DFT results

According to LDA, monoclinic RbKGa2H2 (Cm) (remark: doubtful: it includes the strain energy of another functional's geometry) has a mixing energy relative to KGaH and RbGaH in the R-3m structure of 3.336 meV atom⁻¹. At the PBEsol level, monoclinic Rb3KGa4H4 (Pm) shows a mixing energy relative to KGaH and RbGaH in the R-3m structure of 1.007 meV atom⁻¹.